DFT results

[HSE06+D3(BJ)] C2H6S2 (space group #19), +3% [100]/[010] shear strain: theoretical bandgap = 5.35 eV
[HSE06 hybrid DFT] PtRh2Sc3 (space group #123), biaxially strained by -2% in the (001) plane: theoretical bandgap = 0.00 eV
[HSE06 hybrid DFT] ZrO2 (space group #29), biaxially strained by -1.5% in the (010) plane: theoretical bandgap = 5.57 eV [experimental value: unstrained ZrO2 (phase not stated): band gap = 5.8 eV (indirect)]
[HSE03] W2N3 (space group #194), pressure: 1.5 GPa: theoretical bandgap = 0.00 eV
[HSE06 hybrid DFT] AmAs (space group R-3m) (remark: not the ground state): theoretical bandgap = 0.00 eV
[HSE06 hybrid DFT] Ti2LuYO6 (space group #164), at the lattice parameters of YLuAl2O6 (remark: doubtful: a missing or small moment may come from starting with too little spin, or none): theoretical bandgap = 0.00 eV
[HSE06+D3] C3H7PO2 (space group #2), pressure: 2 GPa: theoretical bandgap = 5.38 eV
[HSE06 hybrid DFT] YScNb3C4 (space group Cm), -1.2% biaxial strain in the (001) plane: theoretical bandgap = 0.00 eV
[DD-PBE0] WMoBa6O12 (space group #148): theoretical bandgap = 4.61 eV
[PBEsol+DMFT] Pt3Fe4Mn (space group #6), biaxially strained by -1% in the (001) plane: theoretical bandgap = 0.00 eV
[HSE06 hybrid DFT] Ta3YO9 (space group #62), at the lattice parameters of LaTa3O9: theoretical bandgap = 4.24 eV
[WC] Ru2FeCrTa2 (space group #12): theoretical bandgap = 0.00 eV
[MVS] C18H10F2N2 (space group #14): theoretical bandgap = 2.35 eV
[HSE06+D3] CTe14 (space group R-3m): theoretical bandgap = 1.40 eV
[HLE17] CoFe2LuC (space group #123): theoretical bandgap = 0.00 eV
[AM05] Al3GaN2As2 (space group #8), biaxially strained by -1% in the (010) plane: theoretical bandgap = 0.00 eV